DFT results

tetragonal Sr2LaW2N6 (strontium lanthanum tungsten nitride) (space group I4/mmm), temperature: 300 | Boltzmann equation in r2SCAN (remark: without scattering by electrons; metallic, and in good metals electrons carry most of the heat; the lattice part leaves out scattering by electrons, so may be too high) | directionally averaged lattice thermal conductivity κL at 300 K from the r2SCAN phonon BTE 11.21 W/(m·K) | smallest principal value of the lattice thermal conductivity tensor at 300 K from the Boltzmann transport equation with r²SCAN 5.96 W/(m·K) | ratio of κL in the most conductive direction to that in the least conductive at 300 K (Boltzmann transport, r²SCAN) 2.32
hexagonal NaTaTe2 (sodium tantalum telluride) (space group P63/mmc), temperature: 300 | Boltzmann equation in r2SCAN+rVV10 | directionally averaged lattice thermal conductivity κL at 300 K from the r2SCAN phonon BTE 3.70 W/(m·K) | smallest principal value of the lattice thermal conductivity tensor at 300 K from the Boltzmann transport equation with r²SCAN 2.14 W/(m·K) | ratio of κL in the most conductive direction to that in the least conductive at 300 K (Boltzmann transport, r²SCAN) 2.09 | r2SCAN BTE mode-averaged phonon linewidth normalized by frequency at 300 K 1.50 % | coherence fraction κC/(κP + κC) at 300 K from r2SCAN BTE calculations 4.00 %
tetragonal ordered Hg0.5Cd0.5Te (space group I-42d), temperature: 300 | Boltzmann equation in r2SCAN+rVV10 | directionally averaged lattice thermal conductivity κL at 300 K from the r2SCAN phonon BTE 0.66 W/(m·K) | smallest principal value of the lattice thermal conductivity tensor at 300 K from the Boltzmann transport equation with r²SCAN 0.66 W/(m·K) | ratio of κL in the most conductive direction to that in the least conductive at 300 K (Boltzmann transport, r²SCAN) 1.01 | r2SCAN BTE mode-averaged phonon linewidth normalized by frequency at 300 K 5.79 % | coherence fraction κC/(κP + κC) at 300 K from r2SCAN BTE calculations 14.77 %
tetragonal intermetallic Nb4CoGa (space group P4/mcc), temperature: 300 | Boltzmann equation in r2SCAN (remark: without scattering by electrons; metallic, and in good metals electrons carry most of the heat; the lattice part leaves out scattering by electrons, so may be too high) | directionally averaged lattice thermal conductivity κL at 300 K from the r2SCAN phonon BTE 16.00 W/(m·K) | smallest principal value of the lattice thermal conductivity tensor at 300 K from the Boltzmann transport equation with r²SCAN 13.78 W/(m·K) | ratio of κL in the most conductive direction to that in the least conductive at 300 K (Boltzmann transport, r²SCAN) 1.48
orthorhombic SrGe (strontium monogermanide) (space group P212121), temperature: 300 | Boltzmann equation in r2SCAN | directionally averaged lattice thermal conductivity κL at 300 K from the r2SCAN phonon BTE 1.63 W/(m·K) | smallest principal value of the lattice thermal conductivity tensor at 300 K from the Boltzmann transport equation with r²SCAN 1.14 W/(m·K) | ratio of κL in the most conductive direction to that in the least conductive at 300 K (Boltzmann transport, r²SCAN) 1.76 | r2SCAN BTE mode-averaged phonon linewidth normalized by frequency at 300 K 1.63 % | coherence fraction κC/(κP + κC) at 300 K from r2SCAN BTE calculations 10.46 %